RbLaIn4I8 [I-4]; an optimally tuned hybrid (PBE-based); tuned short-range exact-exchange mixing parameter: 37.7 %; second central moment of the Wannier function used in the tuning procedure: 5.63 Å²
GaGeSe [R-3m]; an optimally tuned hybrid (PBE-based); tuned short-range exact-exchange mixing parameter: 26.3 %; second central moment of the Wannier function used in the tuning procedure: 2.36 Å²
PbYBiZrO$_{6}$ [No. 7]; an optimally tuned hybrid (PBE-based); tuned short-range exact-exchange mixing parameter: 19.9 %; second central moment of the Wannier function used in the tuning procedure: 1.20 Å²
Cd$_{2}$Zn$_{3}$InGa$_{4}$As$_{5}$S$_{5}$ [No. 25]; an optimally tuned hybrid (PBE-based); tuned short-range exact-exchange mixing parameter: 28.8 %; second central moment of the Wannier function used in the tuning procedure: 3.49 Å²
LaAlO$_{3}$ [No. 74]; an optimally tuned hybrid (PBE-based); tuned short-range exact-exchange mixing parameter: 28.1 %; second central moment of the Wannier function used in the tuning procedure: 1.35 Å²
Li$_{2}$GaGeO$_{3}$N [No. 31]; an optimally tuned hybrid (PBE-based); tuned short-range exact-exchange mixing parameter: 26.9 %; second central moment of the Wannier function used in the tuning procedure: 1.40 Å²
chalcopyrite AgInSe2 [I-42d]; an optimally tuned hybrid (PBE-based); tuned short-range exact-exchange mixing parameter: 30.9 %; second central moment of the Wannier function used in the tuning procedure: 2.55 Å²
Ag$_{2}$ZnSiTe$_{4}$ [No. 82]; an optimally tuned hybrid (PBE-based); tuned short-range exact-exchange mixing parameter: 32.1 %; second central moment of the Wannier function used in the tuning procedure: 3.20 Å²
ZnCN$_{2}$ [No. 119]; an optimally tuned hybrid (PBE-based); tuned short-range exact-exchange mixing parameter: 30.4 %; second central moment of the Wannier function used in the tuning procedure: 1.16 Å²
BeGaHfN3 [Cc]; an optimally tuned hybrid (PBE-based); tuned short-range exact-exchange mixing parameter: 22.8 %; second central moment of the Wannier function used in the tuning procedure: 1.74 Å²
ZnAl$_{2}$SiAs$_{4}$ [No. 82]; an optimally tuned hybrid (PBE-based); tuned short-range exact-exchange mixing parameter: 28.6 %; second central moment of the Wannier function used in the tuning procedure: 3.08 Å²
InAlSe$_{3}$ [No. 36]; an optimally tuned hybrid (PBE-based); tuned short-range exact-exchange mixing parameter: 32.2 %; second central moment of the Wannier function used in the tuning procedure: 2.79 Å²